Crystal & Symmetry & Theory & ΔE relative to the WZ phase [meV/atom] \\
\hline
tetragonal GaN & P4$_{2}$/mnm, tetragonal & Stillinger-Weber (force field) & 226.1 \\